G0W0@ωB97X-D3(BJ)//ωB97X-D3(BJ) run on gaseous Mo(EtCp), name: (ethylcyclopentadienyl)molybdenum (remark: not checked against measurements) finished: electron binding energy of occupied level 13, numbered downward from the highest with degenerate levels taken together = 13.4 eV, electron binding energy of occupied level 14, numbered downward from the highest with degenerate levels taken together = 14.4 eV, electron binding energy of occupied level 15, numbered downward from the highest with degenerate levels taken together = 15.3 eV, electron binding energy of occupied level 16, numbered downward from the highest with degenerate levels taken together = 16.5 eV, electron binding energy of occupied level 17, numbered downward from the highest with degenerate levels taken together = 17.4 eV, electron binding energy of occupied level 18, numbered downward from the highest with degenerate levels taken together = 17.7 eV
G0W0@ωB97X-D3(BJ)//ωB97X-D3(BJ) run on gaseous Nb(CF3)Cl4, name: tetrachloro(trifluoromethyl)niobium (remark: not checked against measurements) finished: electron binding energy of occupied level 13, numbered downward from the highest with degenerate levels taken together = 16.8 eV, electron binding energy of occupied level 14, numbered downward from the highest with degenerate levels taken together = 19.2 eV, electron binding energy of occupied level 15, numbered downward from the highest with degenerate levels taken together = 20.0 eV, electron binding energy of occupied level 16, numbered downward from the highest with degenerate levels taken together = 23.2 eV, electron binding energy of occupied level 17, numbered downward from the highest with degenerate levels taken together = 25.2 eV, electron binding energy of occupied level 18, numbered downward from the highest with degenerate levels taken together = 25.7 eV
G0W0@ωB97X-D3(BJ)//ωB97X-D3(BJ) run on gaseous Ta(NtBu)F2, name: (tert-butylimido)difluorotantalum (remark: not checked against measurements) finished: electron binding energy of occupied level 13, numbered downward from the highest with degenerate levels taken together = 15.8 eV, electron binding energy of occupied level 14, numbered downward from the highest with degenerate levels taken together = 15.8 eV, electron binding energy of occupied level 15, numbered downward from the highest with degenerate levels taken together = 16.3 eV, electron binding energy of occupied level 16, numbered downward from the highest with degenerate levels taken together = 17.9 eV, electron binding energy of occupied level 17, numbered downward from the highest with degenerate levels taken together = 22.4 eV, electron binding energy of occupied level 18, numbered downward from the highest with degenerate levels taken together = 23.0 eV
G0W0@ωB97X-D3(BJ)//ωB97X-D3(BJ) run on gaseous MoCp(NO), name: (cyclopentadienyl)(nitrosyl)molybdenum (remark: not checked against measurements; a ground state's spin is unsure; spin-contaminated) finished: electron binding energy of occupied level 13, numbered downward from the highest with degenerate levels taken together = 15.2 eV, electron binding energy of occupied level 14, numbered downward from the highest with degenerate levels taken together = 17.9 eV, electron binding energy of occupied level 15, numbered downward from the highest with degenerate levels taken together = 18.4 eV, electron binding energy of occupied level 16, numbered downward from the highest with degenerate levels taken together = 19.9 eV, electron binding energy of occupied level 17, numbered downward from the highest with degenerate levels taken together = 20.4 eV, electron binding energy of occupied level 18, numbered downward from the highest with degenerate levels taken together = 22.9 eV
G0W0@ωB97X-D3(BJ)//ωB97X-D3(BJ) run on gaseous AlH(OtBu), name: (tert-butoxo)hydridoaluminium (remark: not checked against measurements) finished: electron binding energy of occupied level 13, numbered downward from the highest with degenerate levels taken together = 18.7 eV, electron binding energy of occupied level 14, numbered downward from the highest with degenerate levels taken together = 22.5 eV, electron binding energy of occupied level 15, numbered downward from the highest with degenerate levels taken together = 24.9 eV, electron binding energy of occupied level 16, numbered downward from the highest with degenerate levels taken together = 30.3 eV
G0W0@ωB97X-D3(BJ)//ωB97X-D3(BJ) run on gaseous RuF(CO)4, name: tetracarbonylfluororuthenium (remark: not checked against measurements) finished: electron binding energy of occupied level 13, numbered downward from the highest with degenerate levels taken together = 16.9 eV, electron binding energy of occupied level 14, numbered downward from the highest with degenerate levels taken together = 17.2 eV, electron binding energy of occupied level 15, numbered downward from the highest with degenerate levels taken together = 19.7 eV, electron binding energy of occupied level 16, numbered downward from the highest with degenerate levels taken together = 20.0 eV, electron binding energy of occupied level 17, numbered downward from the highest with degenerate levels taken together = 32.8 eV, electron binding energy of occupied level 18, numbered downward from the highest with degenerate levels taken together = 35.7 eV
G0W0@ωB97X-D3(BJ)//ωB97X-D3(BJ) run on gaseous Ga(iPr)2, name: diisopropylgallium (remark: not checked against measurements) finished: electron binding energy of occupied level 13, numbered downward from the highest with degenerate levels taken together = 18.9 eV, electron binding energy of occupied level 14, numbered downward from the highest with degenerate levels taken together = 22.2 eV, electron binding energy of occupied level 15, numbered downward from the highest with degenerate levels taken together = 24.5 eV, electron binding energy of occupied level 16, numbered downward from the highest with degenerate levels taken together = 24.8 eV, electron binding energy of occupied level 17, numbered downward from the highest with degenerate levels taken together = 25.1 eV, electron binding energy of occupied level 18, numbered downward from the highest with degenerate levels taken together = 25.2 eV
G0W0@ωB97X-D3(BJ)//ωB97X-D3(BJ) run on gaseous IrCl3(OH), name: trichloro(hydroxo)iridium (remark: not checked against measurements) finished: electron binding energy of occupied level 13, numbered downward from the highest with degenerate levels taken together = 13.0 eV, electron binding energy of occupied level 14, numbered downward from the highest with degenerate levels taken together = 13.2 eV, electron binding energy of occupied level 15, numbered downward from the highest with degenerate levels taken together = 13.2 eV, electron binding energy of occupied level 16, numbered downward from the highest with degenerate levels taken together = 13.4 eV, electron binding energy of occupied level 17, numbered downward from the highest with degenerate levels taken together = 13.8 eV, electron binding energy of occupied level 18, numbered downward from the highest with degenerate levels taken together = 14.5 eV
G0W0@ωB97X-D3(BJ)//ωB97X-D3(BJ) run on gaseous VO(OiPr)3, name: triisopropoxooxovanadium (remark: not checked against measurements) finished: electron binding energy of occupied level 13, numbered downward from the highest with degenerate levels taken together = 14.8 eV, electron binding energy of occupied level 14, numbered downward from the highest with degenerate levels taken together = 15.5 eV, electron binding energy of occupied level 15, numbered downward from the highest with degenerate levels taken together = 16.2 eV, electron binding energy of occupied level 16, numbered downward from the highest with degenerate levels taken together = 19.3 eV, electron binding energy of occupied level 17, numbered downward from the highest with degenerate levels taken together = 19.4 eV, electron binding energy of occupied level 18, numbered downward from the highest with degenerate levels taken together = 22.5 eV